| Crystal | Space group | Theory | Colour CIELAB (L*) | Colour CIELAB (a*) | Colour CIELAB (b*) | Colour CIELAB (C*) |
|---|---|---|---|---|---|---|
| MoMn4Zn | F-43m | DFT (r2SCAN) | 84 | -1 | 4 | 4 |
| intermetallic Pd₁₄ZnAl | P4/mmm, No. 123 | DFT (r2SCAN) | 85 | 0.00 | 5 | 5 |
| intermetallic Y₅Pd₆ | Cmmm, No. 65 | DFT (r2SCAN) | 75 | 4 | 0.00 | 4 |
| Ni2RhPtSi2 | P4mm | DFT (r2SCAN) | 77 | -1 | 2 | 2 |
| intermetallic Mg₂IrAg | Fm3̄m, No. 225 | DFT (r2SCAN) | 85 | 1 | 10 | 10 |
| strontium palladium arsenide (Sr₃Pd₂As₄) | C2/m, No. 12 | DFT (r2SCAN) | 70 | -2 | 3 | 3 |
| intermetallic Zr₆RuZn | I4/mmm, No. 139 | DFT (r2SCAN) | 82 | 0.00 | 7 | 7 |
| zirconium palladium silicide (Zr₂Pd₃Si₄) | Cmce, No. 64 | DFT (r2SCAN) | 75 | -1 | 3 | 3 |
| intermetallic BaAg₃In₄ | P4/mmm, No. 123 | DFT (r2SCAN) | 86 | 1 | 0.00 | 1 |
| MgTiNb | P4/nmm | DFT (r2SCAN) | 80 | 11 | 3 | 11 |
| Ti4PdAg | P4/mmm | DFT (r2SCAN) | 82 | -2 | 3 | 3 |
| Ca2Pd4Si3 | Cmce | DFT (r2SCAN) | 80 | -1 | 11 | 11 |